First-principles data

Task: estimate the DFT-r2SCAN result for ZnBeSe2 (space group Cm).
Answer: elastic tensor component C44 37.9 GPa, elastic tensor component C55 45.8 GPa, elastic tensor component C66 34.1 GPa, elastic tensor component C15 13.3 GPa, elastic tensor component C25 -5.2 GPa and elastic tensor component C35 -3.7 GPa